HSE06 on r2SCAN+rVV10 geometries predicts that an SnS-type monolayer of GeS (at +2% biaxial strain, relaxed from a polar start) (remark: not checked against measurements) has a calculated VBM–CBM gap of 2.5 eV. DD-PBE0 on r2SCAN+rVV10 geometries gives Ti-site-substituted SrTiO3 in the perovskite structure (1 Zr per 4 f.u.) (zero-stress equilibrium geometry, P1 symmetry) (remark: not checked against measurements; its symmetry isn't settled) a calculated VBM–CBM gap of 3.8 eV. DFT-r2SCAN predicts that (Si, Ti) co-doped monoclinic HfO2 (P21/c) with 3.12% Si and 3.12% Ti on the cation sites (fully relaxed Hf30SiTiO64 supercell, one special quasi-random structure) (remark: not checked against measurements) has a calculated VBM–CBM gap (counting any defect levels) of 3.4 eV. r2SCAN+rVV10 predicts that monoclinic (P21/c) HfO2 with Y on 12.5% of the cation sites and Ta on 12.5% of the cation sites (stress-free, one quasi-random Hf24Y4Ta4O64 cell) (remark: not checked against measurements) has a calculated VBM–CBM gap (counting any defect levels) of 3.9 eV. r2SCAN+rVV10 predicts that P21/c ZrO2 co-doped with 3.12% Al and 3.12% Gd on the cation sublattice, charge-compensated by vacancies on 1.56% of O sites (fully relaxed Zr30AlGdO63 supercell, one special quasi-random structure) (remark: not checked against measurements; 4f levels left out) has a calculated VBM–CBM gap (counting any defect levels) of 4.2 eV. DFT-HSE06 gives Pca2₁ Hf0.5Zr0.5O2 with 9.38% Mg on cation sites, compensated by vacancies on 4.69% of O sites (fully relaxed Zr15Hf14Mg3O61 supercell, one special quasi-random structure) (remark: not checked against measurements) a calculated VBM–CBM gap (counting any defect levels) of 5.3 eV. HSE06 on r2SCAN+rVV10 geometries gives a 5-layer stack of BN in Ab Ba Ac Cb Bc stacking (bottom-up stacking notation, uppercase anions) (remark: not checked against measurements) a calculated VBM–CBM gap of 5.4 eV. DFT-PBEsol gives polar orthorhombic (Pca21) Hf0.5Zr0.5O2 with Sc on 6.25% of the cation sites and compensating vacancies on 1.56% of the O sites ((001) film at -1% biaxial strain, one quasi-random Hf15Zr15Sc2O63 cell) (remark: not checked against measurements) a calculated VBM–CBM gap (counting any defect levels) of 3.5 eV. DFT-r2SCAN gives Ca-V codoped zincblende AlN with 33.3% and 16.7% of the cations replaced, respectively (fully relaxed Al24Ca16V8N48 supercell, one special quasi-random structure) (remark: the same calculation in HSE06 missed its lab check) a calculated VBM–CBM gap (counting any defect levels) of 0.6 eV. HSE06 on r2SCAN+rVV10 geometries gives 3-layer MoS2 with AbA BaB AbA stacking (bottom-up stacking notation, uppercase anions) (remark: not checked against measurements) a calculated VBM–CBM gap of 1.6 eV. HSE06 on r2SCAN+rVV10 geometries predicts that Ni:HfO2 in the antipolar Pbca phase, 3.12 cation% Ni, with compensating V_O on 1.56% of O sites (fully relaxed Hf31NiO63 supercell, one special quasi-random structure) (remark: not checked against measurements) has a calculated VBM–CBM gap (counting any defect levels) of 4.7 eV. optB86b-vdW predicts that a bilayer of GaSe-type In2SSe (Se-In-In-S from the bottom) on InSe in AbbA BccB stacking (sites labeled bottom to top, uppercase for anions and lowercase for cations, strained to the same lattice parameter) (remark: not checked against measurements) has a calculated VBM–CBM gap of 1.1 eV. DFT-PBEsol gives AlN with 33.3% cation-site Lu doping in the layered-hexagonal (h-BN-type) phase, layers held planar (fully relaxed Al32Lu16N48 supercell, one special quasi-random structure) (remark: the same calculation in HSE06 missed its lab check) a calculated VBM–CBM gap (counting any defect levels) of 1.5 eV. optB88-vdW//rev-vdW-DF2 gives rhombohedral VI3 (space group R-3) (remark: open d shells are described poorly without a U; on a k-mesh that can miss the band edges) a calculated VBM–CBM gap of 0.0 eV. When VI3 (phase not stated) is measured, the band gap is 0.6 eV (bulk). HSE06 on r2SCAN+rVV10 geometries predicts that the (11-20)-plane 180° domain wall of wz-GaP (a-plane (armchair) inversion domain boundary, -3% basal-plane biaxial strain) (remark: not checked against measurements; small changes of the gap are unreliable) has a calculated VBM–CBM gap (of a single domain, on the supercell's k-mesh) of 2.1 eV, a calculated VBM–CBM gap (with the walls, on the supercell's k-mesh) of 2.2 eV, a valence band maximum relative to that of a single domain of -0.03 eV and a conduction band minimum relative to that of a single domain of 0.03 eV. DD-PBE0 on r2SCAN+rVV10 geometries predicts that a superlattice built from repeated rutile TiO2/SiO2 (110) bilayers (1 and 3 cation planes in turn, stress-free, space group Pmm2) (remark: not checked against measurements) has a calculated VBM–CBM gap of 3.4 eV. HSE06 on r2SCAN+rVV10 geometries predicts that polar orthorhombic (Pca21) HfO2 with Cd on 6.25% of the cation sites and compensating vacancies on 3.12% of the O sites (stress-free, one quasi-random Hf30Cd2O62 cell, lowest unconstrained path found for polarization reversal in 32 formula units) has a calculated VBM–CBM gap (at the transition state) of 4.7 eV. HSE06 on r2SCAN+rVV10 geometries predicts that Ga,Sc-codoped polar orthorhombic (Pca2_1) Hf0.5Zr0.5O2 with Ga on 3.12% and Sc on 3.12% of the cation sites and compensating vacancies on 1.56% of the O sites (fully relaxed, one Hf15Zr15GaScO63 SQS, uniform shift-across (SA) switching path through Pbcm, O passing through the cation planes) has a calculated VBM–CBM gap (at the transition state) of 4.9 eV. r2SCAN+rVV10 gives AlN with 16.7% cation-site Lu doping in the layered-hexagonal (h-BN-type) phase, layers held planar (fully relaxed Al40Lu8N48 supercell, one special quasi-random structure) (remark: the same calculation in HSE06 missed its lab check) a calculated VBM–CBM gap (counting any defect levels) of 2.8 eV. r2SCAN+rVV10 predicts that wurtzite GaN with Gd on 16.7% of the cation sites ((0001) film at +3% biaxial strain, one quasi-random Ga40Gd8N48 cell) (remark: the same calculation in HSE06 missed its lab check; 4f levels left out) has a calculated VBM–CBM gap (counting any defect levels) of 1.8 eV. DFT (LDA) predicts that rock salt AlN with Mg on 25% of the cation sites and Si on 25% of the cation sites (stress-free, one quasi-random Al24Mg12Si12N48 cell) (remark: the same calculation in HSE06 missed its lab check) has a calculated VBM–CBM gap (counting any defect levels) of 3.6 eV. HSE06 on r2SCAN+rVV10 geometries gives wurtzite GaN with Er on 4.17% of the cation sites (stress-free, one quasi-random Ga46Er2N48 cell) (remark: this method missed its lab check; 4f levels left out) a calculated VBM–CBM gap (counting any defect levels) of 3.3 eV. HSE06 on r2SCAN+rVV10 geometries predicts that Zr-substituted AlN in the rocksalt structure (cation-site occupancy: 6.25% Zr, 2.08% compensating vacancies) (fully relaxed Al44Zr3N48 supercell, one special quasi-random structure) (remark: this method missed its lab check) has a calculated VBM–CBM gap (counting any defect levels) of 3.3 eV. DFT-HSE06 predicts that ZrO2 in the tetragonal P42/nmc structure with Yb replacing 12.5% of the cations, charge-balanced by vacancies on 3.12% of the O sites (fully relaxed Zr28Yb4O62 supercell, one special quasi-random structure) (remark: not checked against measurements; 4f levels left out) has a calculated VBM–CBM gap (counting any defect levels) of 5.6 eV. HSE06 on r2SCAN+rVV10 geometries predicts that Ce-doped monoclinic Hf0.5Zr0.5O2 (P21/c) with 6.25% of cation sites substituted (fully relaxed Hf15Zr15Ce2O64 supercell, one special quasi-random structure) (remark: not checked against measurements) has a calculated VBM–CBM gap (counting any defect levels) of 4.1 eV. HSE06 on r2SCAN+rVV10 geometries gives Mg-Hf codoped zincblende AlN with 16.7% and 16.7% of the cations replaced, respectively (fully relaxed Al32Mg8Hf8N48 supercell, one special quasi-random structure) (remark: this method missed its lab check) a calculated VBM–CBM gap (counting any defect levels) of 3.2 eV. HSE06 on r2SCAN+rVV10 geometries gives GaN (wurtzite), B content 20.8% of cation sites (fully relaxed Ga38B10N48 supercell, one special quasi-random structure) (remark: this method missed its lab check) a calculated VBM–CBM gap (counting any defect levels) of 3.5 eV. DFT (LDA) predicts that Be-doped rock-salt MgO (2 Be replacing Mg in 16 formula units) (single SQS, (001) film coherently strained to NbN, space group P1) (remark: not checked against measurements) has a calculated VBM–CBM gap of 4.2 eV. DFT-PBEsol gives Sr:HfO2 in the antipolar Pbca phase, 3.12 cation% Sr, with compensating V_O on 1.56% of O sites (epitaxially strained to the (111) plane of the polar phase at 0% biaxial strain, in its own lowest-energy orientation, single Hf31SrO63 SQS) (remark: not checked against measurements) a calculated VBM–CBM gap (counting any defect levels) of 4.2 eV. HSE06 on r2SCAN+rVV10 geometries gives Hf0.5Zr0.5O2 in the tetragonal P42/nmc structure with Lu replacing 6.25% of the cations, charge-balanced by vacancies on 1.56% of the O sites (epitaxially strained to the (001) plane of the polar phase at -2% biaxial strain, in its own lowest-energy orientation, single Hf15Zr15Lu2O63 SQS) (remark: not checked against measurements) a calculated VBM–CBM gap (counting any defect levels) of 5.7 eV. DFT-HSE06 predicts that HfO2:(Gd,Nb) in the polar Pca2₁ phase, on 6.25% and 6.25% of cation sites respectively (fully relaxed Hf28Gd2Nb2O64 supercell, one special quasi-random structure) (remark: not checked against measurements; 4f levels left out) has a calculated VBM–CBM gap (counting any defect levels) of 4.8 eV. HSE06 on r2SCAN+rVV10 geometries gives Al0.67Sc0.33N (wurtzite), In content 16.7% of cation sites (fully relaxed Al24Sc16In8N48 supercell, one special quasi-random structure) (remark: this method missed its lab check) a calculated VBM–CBM gap (counting any defect levels) of 3.9 eV.